{"formula": "monoclinic Tl2RbIF2", "sg": "#11", "xc": "HSE06 hybrid DFT", "calculated direct band gap [eV]": 3.77, "calculated band gap in the presence of spin-orbit coupling [eV]": 3.33, "calculated Eg^dir (with SOC) [eV]": 3.43}
{"formula": "rhombohedral LuNa3Cl6", "sg": "#148", "xc": "HSE06 hybrid DFT", "calculated direct band gap [eV]": 6.94, "calculated band gap in the presence of spin-orbit coupling [eV]": 6.88}